compound & case & theory & remark & oxygen-17 quadrupolar coupling C_Q [MHz] & quadrupolar asymmetry parameter η$_Q$ \\
\hline
amorphous InGaZnO4 & O atom (bonded to 3 In and 1 Zn at 1.92 to 2.32 Å), defect-free, quenched sample 2 & DFT (r2SCAN) & such values missed their lab check; a learned potential made the glass & 4.89 & 0.34 \\